Y2ZnAl (space group Fm-3m), neutral Y vacancy, 32-atom cell / PBEsol / density of electronic states g(E) within roughly 0.4 eV on either side of the Fermi level 0.718 states/eV per atom
Sc2ZnN (space group Cmcm) / r2SCAN / density of electronic states g(E) within roughly 0.4 eV on either side of the Fermi level 0.471 states/eV per atom